Compound  Symmetry  System  Theory  Result
cubic CsF3V  -  -  DFT (r2SCAN)  unit-cell parameter a 4.266 Å; calculated density 5.150 g cm⁻³; nearest-neighbor distance averaged over all atoms 2.310 Å
ordered NiGa0.5Al0.5  P4/mmm  -  DFT (PBEsol)  elastic stiffness c13 158.2 GPa; elastic stiffness c33 207.6 GPa; elastic stiffness c44 113.5 GPa; Poisson's ratio (Voigt–Reuss–Hill average) 0.338; longitudinal sound velocity v_l (polycrystalline) 5.875 km/s; S-wave velocity of the polycrystalline material 2.906 km/s
ordered BaZn0.5Cd1.5AlSi  C2  -  DFT (PBEsol)  S-wave velocity of the polycrystalline material 2.654 km/s; Θ_D (elastic) 307.6 K
Sr4GeTeI2  P2/m  -1.5% uniaxial strain along [100]  DFT (r2SCAN)  wavenumber of the lowest-lying optical phonon at the Brillouin zone centre (negative if imaginary) 39.91 cm-1